Simulation summary

PBE gives FeMgBaH<sub>6</sub> (F-43m) (remark: doubtful) a hole mass (harmonic mean over directions) of 7.779 m_e.
PBE+D3(BJ) predicts that ScSbSe<sub>2</sub>Te (R3m) (+0.75% [1-100] uniaxial strain) has a hole mass (harmonic mean over directions) of 0.503 m_e, an energy relative to the unstrained cell of 0.292 meV/atom and a uniaxial stress, positive in tension of 0.499 GPa.
LDA predicts that GeSi<sub>3</sub>O<sub>8</sub> (P2/m) (under biaxial strain of +2% in the (001) plane, other dimensions fixed) has a hole mass (harmonic mean over directions) of 1.303 m_e.
r²SCAN predicts that a sheet of HfSSe has a hole mass (harmonic mean over directions) of 0.228 m_e.